DFT (PBEsol) run on Pb2Se5 in P1, neutral Se vacancy (site 4 of 5), 35-atom cell finished: near-Fermi-level density of states (DOS, window half-width ≈ 0.4 eV) = 0.175 states/eV per atom
DFT (PBEsol) run on BaMg2Ga6 in Immm, Zn-on-Ga substitution (3-fold site), substituted fraction x = 1/24 finished: near-Fermi-level density of states (DOS, window half-width ≈ 0.4 eV) = 0.345 states/eV per atom